DFT results

| Formula | Case | Method | Remark | μ(Mn solute) [μ_B] |
|---|---|---|---|---|
| Mn at the Σ9 (114)[1-10] symmetric tilt grain boundary in fcc Rh | substituting for Rh, 3.26 solute atoms per nm² | LDA | - | 3.42 |
| Mn_Co substitutional defect at the Σ9 (221)/[1$\bar{1}$0] symmetric tilt GB in fluorite CoSi$_{2}$ | 2.36 solute atoms per nm² | r²SCAN | a lower, rearranged form isn't counted; the functionals differ on the solute's moment | 1.99 |
| Σ5 (001) twist bicrystal of bcc Mo with Mn at the interface | substituting for Mo, 1.01 solute atoms per nm² | LDA | the functionals differ on the solute's moment | 0.08 |
| Mn at the Σ5 (001) twist grain boundary in fcc Cu | substituting for Cu, 1.56 solute atoms per nm² | GGA-PBEsol | - | 3.75 |